Computed values

Crystal	Functional	Molar reaction entropy ΔrS at T = 298 K and p = 1 bar [J/(mol K)]	ZPE correction to ΔH_rxn [kJ mol⁻¹]
the gas-phase insertion Nb(CH3)3Cl2 + SiCl2 → Nb(SiCl3)(CH3)3Cl	ωB97X-D3(BJ)	-183.0	6.8